First-principles data

ordered In0.75Al0.25P0.75Sb0.25 (Cm) / HISS / volume 26 Å³/atom